Computed values

## aqueous-phase reaction Si(OH)3-Si(SiH3)(GeH3)2 + OH⁻ (Si–Si cleavage, SiGe cluster model), explicit solvation by 3 further H2O, 1 mol dm⁻³ etchant, by an associative mechanism
LC-ωPBE-D3(BJ)/SMD//B3LYP-D4 results
remark: this method missed its lab check
Gibbs energy of the reactant complex relative to the separated reactants (25 °C): -12.3 kJ/mol
Gibbs energy of the first transition state relative to the separated reactants (Si-O forms and H transfer, 25 °C): 42.1 kJ/mol
Gibbs energy of the first intermediate relative to the separated reactants (adduct, 25 °C): 13.8 kJ/mol
Gibbs energy of the second intermediate relative to the separated reactants (with the bond broken and a new group on the center, 25 °C): -24.5 kJ/mol
Gibbs energy of the third transition state relative to the separated reactants (H transfer, 25 °C): -8.2 kJ/mol
Gibbs energy of the product complex relative to the separated reactants (25 °C): -92.7 kJ/mol

## phosphorus diffusion from below toward the Rh(111) surface, 1.8 P atoms/nm², from the most stable site 2.15–4.3 Å below the surface to the most stable surface site
BEEF-vdW + harmonic transition-state theory on rescaled rev-vdW-DF2 geometries and vibrations results
remark: not checked against measurements; the saddle leads to a state with a displaced host atom
log10 of the rate constant in s⁻¹ (200 °C): 5.4
log10 of the rate constant in s⁻¹ (300 °C): 6.8
log10 of the rate constant in s⁻¹ (400 °C): 7.7

## scission of surface-bound SiH(CH3)3 into surface-bound SiH(CH3)2 and CH3 on Ru(0001) predosed with F to 11.8 atoms/nm², periodic surface cell of 1.02 square nanometres
optB88-vdW//rev-vdW-DF2 results
remark: the same calculation in rev-vdW-DF2 missed its lab check on clean surfaces' barriers; only an estimate, as no saddle converged
activation barrier from the adsorbed reactant: 2.01 eV
energy of the transition state relative to the gas-phase reactant: 0.98 eV

## the aqueous cleavage of the Si-N bond of SiCl(OH)2-NHSiH3 (a cluster model of nitride with leftover Cl) by F⁻ with NH4⁺, 3 further explicit waters, etchant at 1 mol/L, its parts already together, associative path
r²SCAN-D4/SMD//B3LYP-D4 results
remark: this method missed its lab check; the change with temperature is unreliable; ωB97M-V's Si-N barriers are far below those from measured etch rates
log10 of the Eyring rate per bond in s⁻¹ (80 °C, 1 mol/L of preassociated etchant): 5.4

## amorphous In-Ga oxide (In:Ga = 1:5), In atom (bonded to 5 O; 2.59 Å from the defect) at interstitial H (charge -1; as a hydroxyl; nearest metals Ga at 2.4 Å, Ga at 2.5 Å, In at 2.6 Å, Ga at 3.0 Å and Ga at 3.1 Å)
r2SCAN results
remark: such values missed their lab check, which had only other elements; a learned potential made the glass; metals trap two of the electrons, and in HSE06 such forms are almost never as stable as charge +1
quadrupole coupling C_Q of ¹¹⁵In: -243 MHz
field-gradient asymmetry η: 0.53

## C in Fd-3m, Na on C's site, charge 0, spin 3/2, about Td symmetry, nucleus: C with 4 C at 1.52 to 1.55 Å, 2.28 Å from the atom with the most spin, mean of 12 alike
HSE06 results
isotropic ¹³C hyperfine coupling a: 12.0 MHz
axial ¹³C hyperfine coupling b (A∥ = a + 2b): 1.60 MHz
net spin on the atom (in its Voronoi cell): 0.037 electrons
net s spin on the atom (in its PAW sphere): 0.005 electrons
net p spin on the atom (in its PAW sphere): 0.022 electrons

## NbN (niobium(III) nitride) in P-6m2, Fe(i) defect
r2SCAN results
Bader charge of Fe: -0.16 e
magnetic moment of Fe: 0.67 μB
relaxation volume: 14.2 Å³
shortest Fe-N distance: 1.80 Å
shortest Fe-Nb distance: 2.31 Å

## amorphous In-Zn oxide (In:Zn = 1:5), Zn atom (bonded to 4 O; 3.40 Å from the defect) at interstitial H (charge -1; as a hydroxyl; nearest metals Zn at 2.4 Å, Zn at 2.4 Å, Zn at 2.7 Å, Zn at 2.7 Å and Zn at 3.0 Å)
HSE06 on r²SCAN geometries results
remark: such values missed their lab check; a learned potential made the glass; it may ionize in a larger cell; metals trap two of the electrons, and in HSE06 such forms are almost never as stable as charge +1; includes a lasting rearrangement of the glass
quadrupole coupling C_Q of ⁶⁷Zn: -12.9 MHz

## aqueous cleavage of the Si-O bond of Si(CH3)2-O in the ring Si(CH3)2O(SiH2O)3 (a cluster model of a low-k organosilicate) by water, direct pathway with no adduct intermediate, in pure water, 3 extra water molecules treated explicitly
ωB97M-V/C-PCM//B3LYP-D4 results
remark: this method missed its lab check
Gibbs energy of the reactant complex relative to the separated reactants (25 °C): 33.8 kJ/mol
Gibbs energy of the transition state relative to the separated reactants (Si-O forms, Si-O breaks and 4 H transfers, 25 °C): 143.2 kJ/mol
Gibbs energy of the product complex relative to the separated reactants (25 °C): 34.7 kJ/mol

## Co in P63/mmc, interstitial C, ferromagnetic, most stable site, C next to 6 Co
RPBE results
Bader charge of C: -0.92 e
Bader volume of C: 7.3 Å³
magnetic moment of C: 0.10 μB
change in total magnetic moment from the perfect crystal: -2.2 μB

## 4H-SiC (space group P6₃mc) with 1.56% of the Si atoms replaced by Mg (7.6×10²⁰ cm⁻³), dopants: neutral and periodic, site: quasi-cubic, neighbors: 4 C, lattice: undoped r2SCAN, site symmetry: 3m, SOC: off
LAK on r²SCAN geometries results
remark: not checked against measurements; another form is close in energy, and other methods may prefer it
shift on doping of the lowest level into which the conduction band edge splits (minority spin): 0.010 eV
spectral weight of the lowest level into which the conduction band edge splits (minority spin): 66 %
shift on doping of the second-lowest level into which the conduction band edge splits (minority spin): 0.087 eV
spectral weight of the second-lowest level into which the conduction band edge splits (minority spin): 32 %

## zircon-type ZrSiO4, Al(Si)-Y(Zr) complex, charge -1, spin 1/2, about Cs symmetry, nucleus: Y with 8 O at 2.18 to 2.41 Å, part of the defect, 2.3 Å from the atom with the most spin
HSE06 results
remark: the isotropic part lacks core polarization
isotropic ⁸⁹Y hyperfine coupling a: 4.52 MHz
axial ⁸⁹Y hyperfine coupling b (A∥ = a + 2b): 0.22 MHz

## interstitial O at the asymmetric 35.4° grain boundary (1 -4 1)/(-11 -4 5) (Σ27) in fcc Ir, site ranked 64 of 123 from the most stable by a learned potential, 1.06 solute atoms per nm²
PBEsol results
remark: not checked against measurements
segregation energy from its most stable site in bulk Ir (negative if bound): -0.57 eV

## TiN (titanium(III) nitride) in Fm-3m, periodically ordered alloy containing 1 Ir_Ti per 8 Ti lattice sites, neutral Ti7IrN8 cell of symmetry Fm-3m, in tension along [100], other stresses relaxed
r2SCAN results
transverse strain (along [010], at 27.5% tensile strain): -4.2 %

## amorphous In-Ga-Zn oxide (In:Ga:Zn = 1:1:2), O atom (bonded to 2 Ga and 1 Zn at 1.83 to 1.94 Å), defect-free, quenched sample 8
r2SCAN results
remark: such values missed their lab check; a learned potential made the glass
quadrupole coupling C_Q of ¹⁷O: 5.74 MHz
field-gradient asymmetry η: 0.54

## α-cristobalite SiO2(101) with 4.9 single silanols per nm², band of the umbrella of CH3 bonded to Si (3 modes per cell) at the reacting site before the step O-SiMe3* + MgCp2 → O-Mg(C5H5)* + Si(C5H5)Me3 (earlier: SiMe3(NMe2) binds at O-H and loses NMe2 as HNMe2), 1.6 nm² cell
PBEsol results
remark: such values missed their lab check in r2SCAN+rVV10
harmonic wavenumber (intensity-weighted mean): 1216 cm-1